When the Ti_Al–Hᵢ complex in aluminum nitride (charge -1, spin 1/2, about Cs symmetry, nucleus: Al with 4 N at 1.85 to 1.91 Å, 3.22 Å from the atom with the most spin) is calculated with HSE06 (remark: the isotropic part lacks core polarization), the isotropic component of the aluminum-27 hyperfine interaction is 11.1 MHz and the ²⁷Al dipolar hyperfine coupling b (A_∥ = a_iso + 2b) is 1.03 MHz. When Co_Al in corundum (alumina) (charge +1, spin 1/2, about C3 symmetry, nucleus: Al with 6 O at 1.84 to 2.04 Å, 3.57 Å from the atom with the most spin, mean of 3 alike) is calculated with PBEsol on HSE06 geometries (remark: the isotropic part lacks core polarization), the isotropic component of the aluminum-27 hyperfine interaction is 0.58 MHz and the ²⁷Al dipolar hyperfine coupling b (A_∥ = a_iso + 2b) is 0.66 MHz.